DFT results

Task: estimate the r2SCAN+D3(BJ)-ATM result for Ag₂Mg₅Ca (Immm).
Answer: DOS within ~0.2 eV of EF 0.464 states/eV per atom

Q: What does DFT-LDA give for neutral O at an interstitial site in Ga₂Cu₅Mg (P4/mmm) (simulation box of 32 atoms)?
A: The DOS within ~0.4 eV of EF is 0.254 states/eV per atom.

Q: What does optPBE-vdW give for Ni2InTe (Pbcm)?
A: The DOS within ~0.4 eV of EF is 0.588 states/eV per atom.

Q: What does r2SCAN meta-GGA give for Ti₂PbCaO₆ (P4mm)?
A: The unit-cell edge length a is 3.846 angstrom.

Task: estimate the r2SCAN+SOC result for PdTeSe(010) surface (P2₁/m) (11.7-Å-thick slab) (remark: doubtful: it includes the strain energy of another functional's geometry).
Answer: surface energy σ 0.71 J m⁻²

Q: What does DFT (PBEsol) give for a neutral Bi-on-Ga antisite (5-fold site) in BiGa₃Pt₄Sr₂ (C222) (supercell size: 30 atoms, reference: pure elements)?
A: The defect formation energy is 1.01 eV.

Task: estimate the BLYP result for the (10-10) surface of HfCoAl (P-62m) (17.7 Å film) (remark: doubtful: it includes the strain energy of another functional's geometry).
Answer: surface energy σ 1.65 J m⁻²

Q: What does HSE06 hybrid DFT give for Sb incorporated on the Mo sublattice in MoN (molybdenum mononitride) (P3m1) (1 out of 18)?
A: The substitution energy E_sub is 4.22 eV.

Q: What does LDA (VWN) give for Mo substituting for V in A15 V3Ge (Pm-3n) (16.7% Mo)?
A: The DOS within ~0.4 eV of EF is 1.139 states/eV per atom.

Task: estimate the PET-OMAD-S (machine-learned potential) result for a neutral Te-on-Pd antisite in Pd3Te8 (R-3) (33-atom cell, Pd-rich).
Answer: defect formation energy 2.01 eV

Q: What does PBEsol+DMFT give for MoCrAs₂ (Pmc2₁)?
A: The calculated electronic band gap is 0.00 eV.

Task: estimate the HSE06 hybrid DFT result for a neutral Ga vacancy in Ga₃PdSc₂ (P6₃/mmc) (supercell size: 36 atoms, reference: pure elements) (remark: doubtful: it includes the strain energy of another functional's geometry).
Answer: defect formation energy 1.47 eV

Q: What does vdW-DF2 give for Zn incorporated on the Al sublattice in AlLuB₂O₆ (R3̄) (1 out of 4) (remark: doubtful: it includes the strain energy of another functional's geometry)?
A: The substitution energy E_sub is 6.41 eV.

Q: What does r2SCAN meta-GGA give for Al₂In₅Sb₇ (Cm)?
A: The unit-cell edge length a is 7.892 angstrom, the b lattice parameter is 4.555 angstrom and the cell length c is 26.19 angstrom.

Task: estimate the r2SCAN+rVV10 result for TaCa₂Na₃O₆(001) surface (Fddd) (14.6-Å-thick slab).
Answer: surface energy σ 1.25 J m⁻²

Task: estimate the r2SCAN+rVV10 result for AlZnFe₂(100) surface (I4̄m2) (5.4-Å-thick slab).
Answer: workfunction 4.50 eV

Q: What does r2SCAN+D3(BJ) give for Si substituting for Sb (site 1 of 4) in Al7P2AsSb4 (R3m) (1 in 16) (remark: doubtful: the moment doesn't fit the electron count, so bands are partly filled on this k-mesh)?
A: The net spin magnetization integrated over the cell is 0.553 Bohr magnetons and the largest atomic spin magnetic moment is 0.051 Bohr magnetons.

Task: estimate the HISS result for Ca₂RaAs₂(112̄0) surface (P3̄m1) (4.9-Å-thick slab).
Answer: EA 2.13 eV

Task: estimate the r2SCAN meta-GGA result for a neutral Sb-on-In antisite (site 3 of 5) in In₅P₂Sb₃ (Cm) (simulation box of 40 atoms) (remark: doubtful).
Answer: net spin magnetization integrated over the cell 0.222 Bohr magnetons and largest atomic spin magnetic moment 0.059 Bohr magnetons

Task: estimate the r2SCAN meta-GGA result for a neutral Mg vacancy (site 1 of 2) in Mg3Pb4S7 (R-3m) (42-atom cell).
Answer: calculated largest spacing between adjacent energy levels near the Fermi level 0.634 eV and calculated gap between the highest occupied and lowest unoccupied levels 0.000 eV

Q: What does SOGGA give for V₃SrO₈(110) surface (C2/m) (4.7-Å-thick slab)?
A: The ionization potential is 5.45 eV.

Q: What does PBEsol+DMFT give for Ni substituting for Co (8-fold site) in Fe2Co3 (I4/mmm) (1 in 15)?
A: The largest persistent d-electron local moment in the paramagnet is 2.270 Bohr magnetons and the maximum short-time (τ = 0) d-shell moment is 2.594 Bohr magnetons.

Q: What does WC give for a (0001) thin film of Cu₄Co (slab thickness ca. 10 Å, Miller indices {111} in the underlying cubic lattice, Ag substitution at the outermost Cu positions)?
A: The workfunction is 4.80 eV.

Q: What does r2SCAN meta-GGA give for a neutral Pd-on-Se antisite (next to 3 Pd) in SnPd₂Te₃Se₃ (Cm) (simulation box of 27 atoms) (remark: doubtful)?
A: The DOS within ~0.4 eV of EF is 0.413 states/eV per atom.